| formula | space group | functional | result |
|---|---|---|---|
| InPt2Sm | #194 | DFT-PBE | ρ 12.83 g cm⁻³; formation energy ΔE_cp relative to the most competing phases -29 meV/atom; DOS at the Fermi level 0.47 per eV per atom |
| H2O2Zn | #36 | r²SCAN+rVV10 | computed band-gap energy 2.8 eV |